DFT results

| crystal | symmetry | case | method | remark | result |
|---|---|---|---|---|---|
| baddeleyite (ZrO₂) | - | V_{O}, O site surrounded by 4 Zr atoms averaging 2.21 Å away, m_tot(q = 0) = 0 μB, m_tot(q = -1) = 1 μB | HSE06 + one-dimensional multiphonon theory | from an extrapolated curve; near or past the s-wave limit, so it only shows fast capture; such values missed their lab check badly, and real capture can be far faster | direct multiphonon electron capture cross-section at 300 K, charge state 0 6.5e-15 cm²; direct multiphonon electron capture cross-section at 150 K, charge state 0 8.1e-15 cm²; direct multiphonon electron capture cross-section at 450 K, charge state 0 5.9e-15 cm²; direct multiphonon electron capture coefficient at 300 K for the defect in charge state 0 4.3e-08 cm³/s; apparent activation energy for thermally activated electron capture, from σ_n(T) near 300 K, capture at charge 0 -0.01 eV |
| low-density a-InGaZnO₄ model with ρ = 4.75 g·cm⁻³ | - | Ga atom (bonded to 4 O; 2.46 Å from the defect) at interstitial H (charge -1; as a hydroxyl; nearest metals Ga at 2.5 Å, Zn at 2.7 Å, In at 2.8 Å, In at 3.1 Å and In at 3.1 Å) | HSE06 on r2SCAN geometries | such values missed their lab check; a learned potential made the glass; metals trap two of the electrons, and in HSE06 such forms are almost never as stable as charge +1; includes a lasting rearrangement of the glass | ⁷¹Ga C_Q -20.3 MHz |
| w-AlN | - | Ca_{Al}, optimal growth conditions for doping, Ca at -1.15 eV and Al at -2.23 eV on a chemical-potential scale where the pure elements are 0 | r2SCAN with HSE06 band edges + a polaron self-interaction correction | not converged with the cell's size; not checked against measurements | defect formation energy at the valence band maximum (q = 0) 3.37 eV |
| a free-standing (110) film of 4 cation layers cut from rutile (P42/mnm) GeO2 | - | 2×1 cell, with 2 × (O replaced by NH) on each face per 36 Å² cell | r2SCAN+rVV10 | not checked against measurements | E_surf (mean of both faces, relative to the crystal and free NH3 and H2O at 0 K) 1.56 J m⁻²; energy relative to the bulk rutile (P42/mnm) phase and free NH3 and H2O at 0 K 434.7 meV per cation; energy per O-to-NH exchange on the clean film by reaction with NH₃ and loss of H₂O (products minus reactants) 0.149 eV |
| amorphous 1:2:1 indium-gallium-zinc oxide | - | O atom (bonded to 1 In, 1 Ga and 1 Zn at 1.81 to 2.08 Å), sample 1, generated by quenching, no defect introduced | r2SCAN with semicore states | such values missed their lab check; a learned potential made the glass | NQCC C_Q for ¹⁷O 4.97 MHz |
| tetragonal ZrO₂:Ga,Ta (P42/nmc, 6.25% Ga and 6.25% Ta relative to all cations) | - | no applied stress, one SQS realization with cell contents Zr₂₈Ga₂Ta₂O₆₄ | DFT (LDA) | not checked against measurements | shortest axis of the pseudocubic unit cell 5.011 angstrom; intermediate pseudocubic lattice constant 5.019 angstrom; longest pseudocubic lattice constant 5.128 angstrom |
| single layer of SnS-type SnSe | - | -2% uniaxial zigzag strain, no in-plane Poisson relaxation, optimization started from the polar phase | DFT (r2SCAN) | not checked against measurements | valence-band maximum (VBM) vs. vacuum above the slab -4.619 eV; conduction band edge E_c relative to the vacuum level on the upper side -3.318 eV |
| one molybdenum adatom on a 1×1 commensurate cobalt overlayer two atomic layers thick on Cu(100) | - | - | DFT-PBEsol | functionals disagree on its spin; the added element's arrangement is assumed | distance to the closest Co atom at the energetically most favorable site 2.28 angstrom; h_ad at the global-minimum site (zero at the clean surface's outermost atom) 1.49 angstrom; atoms-in-molecules (AIM) charge at the lowest-energy site 0.36 e; unsigned Hirshfeld spin moment of the adatom in its ground-state adsorption site 0.86 μ_B |
| reaction 3/2 [RhCl3]2(g) + 7 SiH4(g) → Rh3Si4(s) + 3 SiHCl3(g) + 25/2 H2(g) | - | - | CCSD(T) with measured sublimation enthalpies and rev-vdW-DF2's formation energy of the solid | - | enthalpy of reaction at 298 K -20.72 eV |
| Pca2₁ HfO₂ with 6.25% Ti on the cation sites | - | film constrained in plane to the (111) net of the polar phase, biaxially strained by -1%, own lowest-energy orientation, alloy modeled by one Hf₃₀Ti₂O₆₄ SQS | HSE06 on r2SCAN+rVV10 geometries | not checked against measurements | energy above the polar Pca2_1 film 0.0 meV per formula unit |
| amorphous 3:2:1 indium-gallium-zinc oxide | - | O atom (bonded to 2 In and 2 Ga; 3.50 Å from the defect) at an O vacancy holding two H (charge +2; as one H on metal and a hydroxyl; the missing O was bonded to 2 In, 1 Ga and 1 Zn; nearest metals Ga at 1.9 Å, Zn at 2.4 Å, In at 2.7 Å, In at 3.0 Å and In at 3.7 Å) | LAK on r2SCAN geometries | such values missed their lab check; a learned potential made the glass; the sign means little, as η is near 1 | NQCC C_Q for ¹⁷O -3.01 MHz |
| surface-hydroxylated m-HfO₂(-111) (2.3 OH_t and 2.3 OH_br per nm²) | - | C atom (bonded to 3 H and C; one of 3 alike) of intact adsorbed tBuCOOH, at a coverage of 0.76/nm² | HSE06 ΔSCF on r2SCAN+rVV10 geometries | its lab check passed, but had no case like this; at best metastable, as a reacted form is lower | C 1s core-electron binding energy (CEBE) from the adsorbate-free substrate's vacuum level on a scale anchored to one measured line 289.98 eV |
| fluorinated alpha-Al₂O₃(0001), 10.2 F/nm² | - | reaction Al* + 3 F* + 2 SiI4(g) → Al vacancy + AlFI2(g) + 2 SiFI3(g) at a top Al atom (originally bonded to 3 F and 3 O), with surface reconstruction, 1.37 nm² surface cell | RPBE//r2SCAN+rVV10 | r2SCAN+rVV10 missed its lab check on which materials etch; the starting site has a lower form; the surface has many rebuilt forms, and lower ones may exist | overall ΔE per removed atom 2.43 eV |
| cubic Al | No. 225 | uniaxial tension along [111] superimposed on a constant hydrostatic pressure of 4 GPa, other stress components relaxed, stress and strain relative to the hydrostatic state | DFT (r2SCAN) | - | lowest phonon frequency at 12.5% tensile strain (small-supercell wavevectors, translational modes excluded, negative if imaginary) 2.48 THz; lowest phonon frequency at 15% tensile strain (small-supercell wavevectors, translational modes excluded, negative if imaginary) 1.62 THz |
| dissociative electron attachment to gas-phase TaF₂(OH) producing TaF₂⁻ and OH | - | - | B2GP-PLYP-D3(BJ)//ωB97X-D3(BJ) | not checked against measurements; a ground state's spin is unsure | thermochemical threshold at 0 K 4.25 eV |
| Al(C₂H₅)Cl(a) → AlCl(a) + C₂H₅(a), RhAl(110), Al/Rh termination | - | - | harmonic transition-state theory on optB88-vdW//rev-vdW-DF2 | the same calculation in rev-vdW-DF2 missed its lab check on barriers | log10 of the rate constant of the forward reaction in s⁻¹ at 200 °C 6.7; log10 of the rate constant of the forward reaction in s⁻¹ at 300 °C 7.6; log10 of the rate constant of the forward reaction in s⁻¹ at 400 °C 8.3; log10 of the site-normalized backward rate constant in s⁻¹ at unit coverages, 300 °C 8.8 |
| bare (110) face of molybdenum | - | reaction [C5H13O2Si]* + Mo(CO)6 → [C5H13O2Si]Mo(CO)5* + CO at a full inhibitor layer of trimethoxy(propyl)silane (bound by Si(nPr)(OMe)3 → SiC5H13O2* + CH2O* + ½ H2; 2.0 per nm²), surface cell area 1.54 nm² | rev-vdW-DF2//r2SCAN+rVV10 | not checked against measurements | ΔE, separated reactants → adsorbed products -0.83 eV; reaction energy to the fully separated products, referenced to the separated reactants 1.05 eV |
| the reaction RuO(EtCp)* → RuO* + (EtCp)* on Ru(10-15) | - | - | r2SCAN+rVV10//rev-vdW-DF2 | this method puts whole depositions too far uphill | reaction energy for separately adsorbed reactants and products -0.37 eV |
| Be-doped monoclinic HfO₂ (P21/c) with Be on 3.12% of cation sites and charge-compensating vacancies on 1.56% of O sites | - | film constrained in plane to the (001) net of the polar phase, biaxially strained by +2%, own lowest-energy orientation, alloy modeled by one Hf₃₁BeO₆₃ SQS | r2SCAN+rVV10 | not checked against measurements | shortest axis of the pseudocubic unit cell 5.094 angstrom; intermediate pseudocubic lattice constant 5.133 angstrom; longest pseudocubic lattice constant 5.336 angstrom |
| Ta(CH3C(CH2)(CH3)N)(N(CH3)2)3 adsorbed on Al-terminated Al3Ta(110) | - | - | rev-vdW-DF2 | some starts fell apart, so it may be short-lived | Bader charge on the adsorbate (net) -2.07 e; Δφ on adsorption at 1.86 nm² per adsorbate -0.55 eV; highest-frequency harmonic mode of the adsorbate 3043 1/cm |
| alpha-quartz SiO₂ | - | Mg_{Si}, total magnetic moment 0 μB for q = 0 and 1 μB for q = -1 | HISS | it has rearranged away from the named sites | ΔQ (0/-1) 13.65 amu^½ Å; maximum atomic displacement between charge states 0 and -1 1.43 angstrom |
| 4H-SiC | P63mc | interstitial Fe, net spin 2 μB at charge 0 and 1 μB at charge -1 | DD-r2SCAN | such values missed their lab check | vertical luminescence energy for conduction-band electron capture, initial defect charge 0 0.27 eV; vertical photoionization energy for electron emission from charge state -1 1.13 eV; vertical photoluminescence energy for hole capture at charge -1 2.37 eV; vertical photoionization energy for hole emission from charge state 0 3.23 eV |
| the gas-phase reaction Sn(OMe)4 + HF → SnF(OMe)3 + MeOH | - | - | r2SCAN-D4//PBE0-D3(BJ) | not checked against measurements | enthalpy change of the reaction at 298 K -36.5 kJ/mol |
| aqueous oxidation of the Si-Si bond of Si(OSiH3)(SiH3)(OH)-SiH3 (a cluster model of silicon with oxygen) by H2O2 | - | 1 M etchant, 3 extra explicit solvent waters, competing path to the lowest found, oxidation in multiple steps | ωB97M-V/SMD//B3LYP-D4 | this method missed its lab check | activation free energy at 25 °C (largest rise from the reactants or any earlier minimum) 105.7 kJ/mol |
| gaseous C2F5CN⁻ | - | doublet, much stretched, anion of: pentafluoropropionitrile | ωB97X-D3(BJ) | - | vibrational zero-point energy 0.865 eV |
| (Ba, H) co-doped rutile TiO₂ (1 Ti-site Ba and 2 interstitial H in 8 f.u.) | - | most stable configuration found, cell and ions fully relaxed, Cm symmetry, ideal rutile axes (a ≤ b) | r2SCAN+rVV10 | this method missed its lab check; the rutile cell is partly reconstructed; undoped rutile TiO2 comes out much too soft | soft-mode wavenumber along a 243 1/cm; frequency of the soft mode polarized along b 243 1/cm; frequency of the soft mode polarized along c 161 1/cm; fraction of the a-axis ionic permittivity due to the soft mode 0.34; soft-mode fraction of the ionic dielectric tensor component ε_ion,bb 0.47; soft-mode fraction of the ionic dielectric tensor component ε_ion,cc 0.11 |
| NH(ads) + O(ads) → OH(ads) + N(ads) on Al/Ir-terminated IrAl(110) | - | - | RPBE//rev-vdW-DF2 | not checked against measurements | reaction energy for separately adsorbed reactants and products 0.86 eV |
| amorphous gallium-zinc oxide (1:2 Ga:Zn) | - | Ga atom (bonded to 4 O; 3.44 Å from the defect) at an O vacancy holding one H (charge -1; as H on metal; the missing O was bonded to 2 Ga and 2 Zn; nearest metals Ga at 1.8 Å, Zn at 2.6 Å, Zn at 2.8 Å, Zn at 3.3 Å and Zn at 3.4 Å) | DFT (r2SCAN) | not checked against measurements; a learned potential made the glass; metals trap two of the electrons, and in HSE06 such forms are almost never as stable as charge +1; includes a lasting rearrangement of the glass; without the cell's charged background, about 0.2 eV higher per unit of positive charge; with the core hole its sign may differ | Ga 1s XPS binding energy shift (initial-state approximation) referenced to the mean of all Ga sites in the defect-free film 0.36 eV; Ga 1s binding energy shift in the initial-state approximation, relative to the same atom without the defect 0.13 eV |
| dangling O bond (O bonded to only one Al) near the amorphous Al₂O₃/single-layer WSe₂ interface | - | 1.2 Å into the amorphous Al2O3 from interface 2, Fermi level at the VBM of monolayer WSe2, against H2 molecules | r2SCAN+rVV10 | one site in one model; the defect moves or rebonds away from this site; not checked against measurements | defect formation energy at charge -1, measured from the H-passivated configuration of the site 1.28 eV |
| wurtzite AlN co-doped with Zn (16.7% of cation sites) and Zr (16.7% of cation sites) | - | no applied stress, one SQS realization with cell contents Al₃₂Zn₈Zr₈N₄₈ | r2SCAN+rVV10 | - | Bader charge of Al (average) 2.50 e; Bader charge of Zn (average) 1.09 e; Bader charge of Zr (average) 2.29 e; Bader charge of N (average) -2.23 e |
| cubic BP | No. 216 | Se solute atom at an P lattice site, coherent TB on (111),, rotational twin, q = +1, referenced to the corresponding bulk site on the polar fault's low-energy side | PBEsol on rescaled r2SCAN geometries (VASP) | not checked against measurements; uncertain by about 0.005 eV from the potential step across the fault | site energy at 1.0 Å from the fault center toward the cation face (hexagonal stacking) 0.013 eV; E_site (cubic stacking, 1.6 Å from the fault midplane toward the anion face) 0.017 eV; E_site (cubic stacking, 4.3 Å from the fault midplane toward the anion face) -0.004 eV |
| reaction Ir(acac)(CO)2(g) + 6 HCOOH(g) → Ir(s) + 13 CO(g) + 13/2 H2(g) + 3 H2O(g) | - | acac: acetylacetonate | optB88-vdW//rev-vdW-DF2 | this method missed its lab check, putting depositions too far uphill | electronic energy of reaction 13.46 eV; reaction Gibbs energy at 200 °C with all gaseous species at partial pressures of 1 bar 0.89 eV; reaction Gibbs energy at 300 °C with all gaseous species at partial pressures of 1 bar -1.30 eV; reaction Gibbs energy at 400 °C with all gaseous species at partial pressures of 1 bar -3.48 eV |